## La3NiAlS7 (space group P63), V_Ni migration, ion charge: 2, path: the easiest
r2SCAN on a learned potential's paths results
activation energy for migration: 0.82 eV

## scheelite-type zirconium silicate, (001) facet, outermost layer 2 O, subsurface ZrSi
r²SCAN results
calculated E_gap at the surface: 4.56 eV

## δ′-LiAl3 (space group Pm-3m), (100) surface, ending in half a plane of LiAl over 2 Al
r²SCAN results
mean tensile surface stress (τ11 + τ22)/2: 1.2 N/m

## monoclinic ZrO2 (space group P21/c), Ca on Zr's site next to Sc on Zr's site
HSE results
remark: the host may rearrange around Ca_Zr–Sc_Zr(-1); the host may rearrange around Ca_Zr(0)
Eb (Ca_Zr⁰ + Sc_Zr⁻ ⇌ (Ca_Zr-Sc_Zr)⁻, isolated defects minus complex): 0.44 eV

## KBOF2 (space group P21/c), F vacancy, Wyckoff 4e, x = 0.49, y = 0.65, z = 0.07
r2SCAN with HSE06 band edges results
remark: further charges may be stable
trap level Et − Ev (+/0): 5.88 eV
trap depth Ec − Et (+/0): 2.23 eV
trap level Et − Ev (0/-): 7.07 eV
trap depth Ec − Et (0/-): 1.04 eV

## Al2Ge2O7 (space group C2/c), Sb on Ge's site
r2SCAN with HSE06 band edges results
trap level Et − Ev (+/0): 3.68 eV
trap depth Ec − Et (+/0): 1.94 eV
trap level Et − Ev (0/-): 3.72 eV
trap depth Ec − Et (0/-): 1.90 eV

## Cr2O3 (space group R-3c), (0001) surface, ending in Cr over 3 O
r2SCAN+U results
surface energy σ: 1.91 J/m2

## mullite-type Bi2Ga4O9, (010) facet, outermost layer Bi (out of BiGa), subsurface 2 O, Ga (out of BiGa), O, O, Ga2O, O, O, BiGa, 2 O, 2 O, BiGa and O, from the bulk band edges
r²SCAN results
electron affinity (EA): 2.82 eV

## Tl2Zr3OF12 (space group R-3m), (01-12) facet, outermost layer 2 F, subsurface Zr, F, TlF2 and 3 F, from the bulk band edges
r²SCAN results
electron affinity (EA): 3.43 eV

## Ag3(NO3)2(N3) (space group Cmc21), (110) facet, outermost layer Ag, subsurface O, from the bulk band edges
r²SCAN results
ionization potential (IP): 5.84 eV

## BaGaF5 (space group P212121), F vacancy, position 4a, x/a = 0.12, y/b = 0.65, z/c = 0.17
HSE results
trap level Et − Ev (+/-): 6.64 eV
trap depth Ec − Et (+/-): 1.90 eV

## AgCuHgGeS4 (space group I-4), N on S's site
r2SCAN with HSE06 band edges results
number of unpaired electrons (q = +2): 1
number of unpaired electrons (q = +1): 0.00
number of unpaired electrons (q = -1): 0.00